Calculated properties

r2SCAN+rVV10 run on polar orthorhombic (Pca21) ZrO2 with Zn on 3.12% of the cation sites and W on 3.12% of the cation sites, stress-free, one quasi-random Zr30ZnWO64 cell, single domain, axis 1 the long one and 3 along the polarization as counted from fluorite (remark: not checked against measurements) finished: piezoelectric constant e33 = -1.81 C/m², piezoelectric constant e31 = -2.23 C/m², piezoelectric constant e32 = -2.08 C/m², piezoelectric constant e15 = -0.31 C/m², piezoelectric constant e24 = 0.70 C/m²